Calculated properties

Calculations on an iodine substitutional (I_Ge) in Ge with DD-RSH-CAM (remark: an unsure finite-size correction; unreliable, as a larger cell changes the relaxation energy greatly; this method missed its lab check on levels) yield a lattice reorganization energy λ (h⁺ capture, initial q = 0) of 0.03 eV.

With transition-state theory on optB88-vdW//r2SCAN+rVV10, we obtain for the reaction [C2H3O2]* + Mo(cht)(CO)3 → [C2H3O2]Mo(cht)(CO)2* + CO (Mo(cht)(CO)3 = tricarbonyl(cycloheptatriene)molybdenum) at a full inhibitor layer of acetic acid (bound by AcOH + OH* → C2H3O2* + H2O; 5.4 per nm²), less one molecule per cell, on amorphous Al2O3 with 7.2 OH per nm² (1.11 nm² cell, gas at 10 Pa) (remark: not checked against measurements; one patch of a glass that a learned potential made; the reference layer relaxed to a lower form; the slab has a lower form; with estimated vibrations) an Arrhenius desorption energy E_des of the gaseous product, T = 250 °C of 0.28 eV and a log10 of the rate coefficient for desorption of the gaseous product in s⁻¹ at 250 °C of 11.7.

Calculations on an adlayer of CH3C on Co/Si-terminated CoSi(100) (1.17 nm² cell) with optB88-vdW//rev-vdW-DF2 (remark: not checked against measurements) yield a mean formation energy per adsorbate at 7.7 per nm², against CH₄(g) and H₂(g) of 2.29 eV.

With r2SCAN+rVV10, we obtain for wurtzite AlN with Yb on 8.33% of the cation sites (stress-free, one quasi-random Al44Yb4N48 cell, uniform polarization reversal through the layered hexagonal structure) a mean anion displacement relative to the cations of 1.159 Å and an effective anion charge averaged over the switching path of -2.98 e.